Simulation summary

Ti₂Nb(001) (space group #139), 8.7 Å film / DFT (r2SCAN) / mean distance to the closest neighbouring atom: 2.796 angstrom / slab thickness between the outermost nuclei: 7.109 angstrom / smallest interatomic separation: 2.788 angstrom
PtCoO₂ (space group #166), Ag-on-Pt substitution (Ag(Pt)), 1 in 7 / WC (remark: doubtful: it includes the strain energy of another functional's geometry) / substitution energy: 0.80 eV
LiBaBO₃ (space group #14), Mn-on-Li substitution (Mn(Li)), 1 in 4 / PBE0-1/3 / calculated highest occupied to lowest unoccupied eigenvalue gap: 2.971 eV / total spin magnetic moment of the cell: 4 μB / largest on-site spin moment: 4.091 μB
ordered Ta₀.₂₅Nb₀.₇₅As₀.₂₅P₀.₇₅ (space group #8), Sb-on-P substitution (Sb(P)) (site 5 of 6), 1 in 12 / DFT (r2SCAN) / substitution energy: 2.58 eV
Zr₆PtPd (space group #200), Hf-on-Zr substitution (Hf(Zr)), 1 in 24 / DFT-PBEsol / substitution energy: 0.06 eV
SrPtO3 (space group Cmcm), (110) surface, 12.2 Å film / DFT (r2SCAN) / surface energy σ: 1.58 J m-2
ordered In₀.₅Al₀.₅As₀.₃₇₅Sb₀.₆₂₅ (space group #8), neutral interstitial In (Inᵢ), 32-atom cell, from the pure elements / AM05 (remark: doubtful: it includes the strain energy of another functional's geometry) / defect formation energy: 2.34 eV
ordered ScP₀.₅As₀.₅ (space group #123), Sb-on-As substitution (Sb(As)), 1 in 8 / hybrid DFT (HSE06) / electronic DOS in a window of about ±0.4 eV centered on the Fermi energy: 0.079 states/eV per atom
SrPt₂Si (space group #180) / hybrid DFT (HSE06) (remark: doubtful: it includes the strain energy of another functional's geometry) / heat of formation: -1.08 eV atom⁻¹
V₂W (space group #227) / HISS / electronic DOS in a window of about ±0.4 eV centered on the Fermi energy: 0.380 states/eV per atom
WMo2Ru3 (space group P-6m2), (11-20) surface, 4.1 Å film / PET-OMat-S (machine-learned potential) / surface energy σ: 2.55 J m-2
BaZrWN₄ (space group #11) / r²SCAN+SOC / V/N: 17.0 Å^3/atom
SrCa₂Au(010) (space group #62), 5.0 Å film / DFT-PBEsol / electronic DOS in a window of about ±0.2 eV centered on the Fermi energy: 0.964 states/eV per atom
Y₂Pt₅Cu₅ (space group #47), neutral Cu on the Y site (Cu(Y)) (18-fold site), 24-atom cell / hybrid DFT (HSE06) / electronic DOS in a window of about ±0.4 eV centered on the Fermi energy: 0.298 states/eV per atom
VRhNiZn(110) (space group #99), 7.7 Å film / hybrid DFT (HSE06) / calculated VBM–CBM gap: 0.00 eV
ordered Ba₀.₅Sr₀.₅Cl₂(11-20) (space group #166), 5.0 Å film / hybrid DFT (HSE06) / calculated Eg (direct): 6.110 eV
Nb₂MnSi₂(100) (space group #127), 6.3 Å film / DFT (r2SCAN) (remark: not the ground state) / surface energy σ: 2.68 J m-2
MgIn₂HfO₆ (space group #146), neutral In on the Hf site (In(Hf)), 40-atom cell / optB86b-vdW / calculated largest gap near EF: 2.497 eV / calculated highest occupied to lowest unoccupied eigenvalue gap: 0.000 eV
ordered In₀.₅Al₀.₅N(100) (space group #33), 8.6 Å film / hybrid DFT (HSE06) / mean distance to the closest neighbouring atom: 1.887 angstrom / slab thickness between the outermost nuclei: 6.796 angstrom / smallest interatomic separation: 1.755 angstrom
ZrTiSe4 (space group P2/m), W substituting for Zr, 1 in 4 / DFT (LDA) / electronic DOS in a window of about ±0.4 eV centered on the Fermi energy: 0.454 states/eV per atom
CaBi₂F₈(101) (space group #139), 10.0 Å film / PBEsol+D3(BJ) / E_vac − E_CBM: 3.49 eV
Sc2FeIn (space group P4/mmm) / hybrid DFT (HSE06) / calculated VBM–CBM gap: 0.00 eV
MgTiTa(110) (space group #129), 6.9 Å film / hybrid DFT (HSE06) (remark: doubtful: it includes the strain energy of another functional's geometry) / surface energy σ: 1.81 J m-2
NbPdAu₇ (space group #44) / DFT-PBEsol / electronic DOS in a window of about ±0.4 eV centered on the Fermi energy: 0.730 states/eV per atom / ΔH_mix relative to NbPd₈ (I4/mmm) and NbAu₈ (I4/mmm): -6.422 meV/atom